Simulation summary

[DFT-r2SCAN] NaBa4Al2B8O18Br3 (P42nm), (001) surface: surface formation energy = 1.02 J m⁻²